First-principles data

According to HSE06 hybrid DFT, Ti2Ta3 [C2/m] has a V/N of 17.8 Å3/atom.
According to optB86b-vdW, Ge5Si3 [P-43m] has a formation energy of 0.03 eV/atom.
At the r²SCAN+rVV10 level, Sn2Pb2S2TeSe [Pm] (+2.4% uniaxial strain along [100]) shows a V/N of 28.8 Å3/atom.
At the DFT-LDA level, Si3GeSn2 [P3m1] shows a G_Hill of 46.62 GPa, a Young's modulus E in the Hill approximation of 114.5 GPa, a stiffness matrix element C11 of 137.2 GPa, a stiffness matrix element C12 of 38.73 GPa and a stiffness matrix element C13 of 32.51 GPa.